DFT results

one added water molecule, intact or split into two hydroxyls, in amorphous Ga-Zn oxide (Ga:Zn = 2:1), at a site beside a void where it rests at charge 0 as a whole molecule, with O bonded to Zn at 2.05 Å by HSE06 (relaxed in HSE06) (remark: a learned potential made the glass; not checked against measurements, and a related check on crystals missed; one site in one model) -> relative energy of the two-OH form (intact molecule taken as zero) 0.22 eV
one added water molecule, intact or split into two hydroxyls, in amorphous In-Zn oxide (In:Zn = 1:3), averaged over void-adjacent sites by DD-PBE0 (remark: a learned potential made the glass; not checked against measurements, and a related check on crystals missed; the sites that gave a value needn't be typical) -> relative energy of the two-OH form (intact molecule taken as zero) -0.51 eV